Computed values

(0001) surface of β-Si3N4 with NH2 and NH coverages of 6.0 and 6.0 nm⁻², N atom (in Cl3H3N2W; bonded to 2 H and N; accepting an H bond from N, donating an H bond to Cl) of the adsorbed product of the step N-WCl4* + N2H4 → N-WCl3(NHNH2)* + HCl (earlier: WCl5 binds at N-H and loses Cl as HCl), at a coverage of 0.67/nm² | PBEsol ΔSCF on r2SCAN+rVV10 geometries (remark: not checked against measurements; the product may have lower forms) | core-level N 1s binding-energy shift (relative to N bonded to 2 H and N in gaseous N2H4): -2.70 eV
V_O–2H complex near the HfO2/Ge(001) interface, located 0.4 Å into the amorphous HfO2 film from interface 1, the upper (001) germanium surface | HISS (remark: one site in one model; the passivant doesn't stay bonded at the defect; includes a wider rearrangement of the stack; the same calculation in HSE06 missed its lab check) | transition level above valence band of Ge (+2/0): 0.82 eV